crystal; space group; system; theory; remark; maximum zone-center phonon frequency (no LO-TO splitting) [1/cm]
rhombohedral Al3B2P3As2; R3m, rhombohedral; +1.5% (0001) biaxial strain, out-of-plane dimension fixed; MACE-MPA-0 (machine-learned potential); without LO-TO splitting; 548
tetragonal TiIr2Al; I4/mmm, tetragonal; -; HSE06; without LO-TO splitting; 350